First-principles data

r²SCAN gives MoTa₂CN₂ (010) in Amm2, #38 (film 4.5 angstroms in thickness) an electronic DOS in a window of about ±0.2 eV centered on the Fermi energy of 0.894 states/eV per atom. r²SCAN gives a neutral Na-site vacancy (site 7 of 7) in Al₃Na₇O₈ in P-1, #2 (supercell of 36 atoms) a total spin moment m_s of the cell of 1 Bohr magnetons and a largest local magnetic moment (spin contribution) of 0.168 Bohr magnetons.